At the HSE06 ΔSCF on r²SCAN+rVV10 geometries level, a surface Ge atom (bonded to 3 Ge, and to Si of the adsorbate; 0.3 Å below the adsorbate-free surface's top heavy atom; one of 3 alike) beside the adsorbed product of the step SiCl3* → SiCl2* + Cl* (earlier: Si2Cl6 dissociates at its bond to SiCl3; SiCl3 = trichlorosilyl) on unpassivated germanium (100) in the p(2×2) tilted-dimer structure (at a coverage of 0.78/nm²) (remark: its lab check passed, but had no case like this; a 3p hole stands in for the 3d one; the product may have lower forms) shows a core-level Ge 3d5/2 binding energy (from the vacuum level of the adsorbate-free surface, calibrated to one measured line) of 33.82 eV and a core-level Ge 3d5/2 binding-energy shift (relative to the substrate's own line) of 0.00 eV.